Simulation summary

single gas-phase pair of neutral Zn and Hf atoms, energetically lowest electronic state obtained by scalar-relativistic r²SCAN => excitation energy from the lowest to the next electron configuration found at 0.35 Å 0.48 eV, excitation energy from the lowest to the next electron configuration found at 0.6 Å 0.73 eV, excitation energy from the lowest to the next electron configuration found at 0.9 Å 0.91 eV, excitation energy from the lowest to the next electron configuration found at 1 Å 0.49 eV, excitation energy from the lowest to the next electron configuration found at 1.1 Å 0.05 eV, excitation energy from the lowest to the next electron configuration found at 1.2 Å 0.30 eV
Zn13Rh (C2/m, no. 12) by RPBE//rev-vdW-DF2 (remark: not checked against measurements) => E_f -0.1 eV per atom